{"formula": "B5SbAs4(11-20) surface", "sg": "R3m, No. 160", "case": "t_film = 3.4 Å", "xc": "vdW-DF-C09", "calculated band gap [eV]": 1.27}
{"formula": "PtIrGe4(110) surface", "sg": "I41/amd, No. 141", "case": "t_film = 6.3 Å", "xc": "DFT-HSE06", "calculated band gap [eV]": 0.00}
{"formula": "InZr5(010) surface", "sg": "Cmmm, No. 65", "case": "t_film = 13.6 Å", "xc": "DFT-HSE06", "calculated band gap [eV]": 0.00}
{"formula": "InNb5(101) surface", "sg": "P4/mmm, No. 123", "case": "t_film = 9.6 Å", "xc": "DFT-HSE06", "calculated band gap [eV]": 0.00}
{"formula": "ditantalum silicide (Ta2Si)", "sg": "Pnma, No. 62", "case": "(100) surface plane, t_film = 6.7 Å", "xc": "HSE12s", "calculated band gap [eV]": 0.00, "experimental value": "bulk Ta2Si (I4/mcm): band gap = 0 eV (metallic, no gap)"}
{"formula": "InY2N(001) surface", "sg": "Cmcm, No. 63", "case": "t_film = 4.8 Å", "xc": "DFT-HSE06", "calculated band gap [eV]": 0.00}
{"formula": "HgCd4Se2Te3(010) surface", "sg": "R3m, No. 160", "case": "t_film = 9.0 Å", "xc": "HSEsol", "calculated band gap [eV]": 1.86}
{"formula": "Zn4CdS2Se3(11-20) surface", "sg": "R3m, No. 160", "case": "t_film = 7.9 Å", "xc": "DFT-PBEsol", "calculated band gap [eV]": 1.91}